Simulation summary

| Compound | Case | Theory | Remark | Result |
|---|---|---|---|---|
| bare C54-phase TiSi2(001) | surface Ti atom (bonded to 8 Si, and to F of the adsorbate; 0.1 Å above the adsorbate-free surface's top heavy atom) beside intact adsorbed SiF4, areal coverage of 0.64 per square nanometer | PBEsol ΔSCF on r2SCAN+rVV10 geometries | its lab check passed, but had no case like this; the thin slab distorts; the surface is metastable, as it has a lower form; a bond of the surface opens | Ti 2p3/2 CLS relative to the substrate component 0.79 eV |
| pristine anatase TiO2(101) | surface Ti atom (bonded to 5 O, and to N of the adsorbate; 0.5 Å below the adsorbate-free surface's top heavy atom) beside the adsorbed product of the step Hf(NMe2)4 → Hf(NMe2)3* + NMe2*, areal coverage of 0.86 per square nanometer | r2SCAN ΔSCF on r2SCAN+rVV10 geometries | its lab check passed, but had no case like this; the product may have lower forms; less sure, as electrons probably drifted into a level that the hole pulls down; less sure for a transition metal in a compound | Ti 2p3/2 CLS relative to the substrate component -0.70 eV; final-state (screening) contribution to the Ti 2p3/2 binding energy shift from the substrate line -0.08 eV |